- Mo2VN3 (P63/mmc): SevenNet-0 (machine-learned potential) (remark: without LO-TO splitting) maximum zone-center phonon frequency (no LO-TO splitting) 662 cm-1
- Zn3CdSeTe3 (P3m1), at 4.5 GPa: DFT (PBEsol) mean atomic volume 26 Å³ per atom
- Ti4Ta4CN7 (Amm2): r2SCAN+rVV10 calculated energy band gap 0.0 eV
- 6H-carborundum (P63mc), started as P63mc (form 2): GFN1-xTB (tight binding) relative energy E_rel (reference: R3m structure) -2.81 meV per atom